DFT results

Calculations on a substitutional Nb dopant (Nb_C) in C [No. 227] (net charge +1, off-centre Nb in the optimised geometry) with r2SCAN yield a d(Nb–C) for the 3 closest C neighboring Nb or its starting site of 1.84 Å, a longitudinal force constant between Nb and each of the 3 nearest C atoms neighboring it or its starting site of 36.2 eV/Å², an interatomic distance between Nb and the 4th nearest of the carbon atoms neighboring it or its starting position of 2.12 Å and a k_stretch(Nb–C) for the 4th closest C to Nb among those adjacent to it or to its initial site of 13.9 eV/Å².